Computed values

2H-CuScO2, +2.4% biaxial strain parallel to (10-10); PET-OMat-S+D3(BJ) (machine-learned potential) (remark: without LO-TO splitting); highest Γ-point phonon frequency: 687 1/cm
ScBN2 (space group P3m1, trigonal); SevenNet-l3i5 (machine-learned potential); min. optical phonon freq. at Γ (imag. as negative): 179.7 1/cm
CoCrS2Br2, sheet, +0.5% biaxial strain in its plane; PBE; max. atomic spin moment ms: 2.665 Bohr magnetons; energy relative to the unstrained structure: 0.360 meV per atom; mean in-plane 2D stress (positive = tensile): 0.543 N/m
wurtzite Si0.5Ge0.5; PBE; Hill-averaged shear modulus GH: 55.04 GPa; aggregate Young's modulus Y (VRH): 132.6 GPa; ΔE (vs. P3m1 phase): 11.75 meV per atom; polycrystalline Poisson's ratio ν (Hill average): 0.204; Vickers hardness predicted by an empirical model: 8.312 GPa